DFT results

Formula; Space group; Method; Bulk modulus B [GPa]
YFe₈Al₄; I4/mmm, #139; r2SCAN; 121
monoclinic lanthanum oxyorthosilicate; -; r2SCAN; 101
Ca₅CrN₅; C2/m, #12; r2SCAN+rVV10; 61
LiLa₃Se₄; Pm3̄m, #221; r2SCAN+rVV10; 67
ZrFe₃Ge₂; Pmmn, #59; r2SCAN; 134
Cu₂FeGeSe₄; Pmn2₁, #31; r2SCAN; 67
TiV₂C; P4/nmm, #129; PBEsol; 215
molybdenum oxytribromide; P2₁/c, #14; r2SCAN+U+rVV10; 18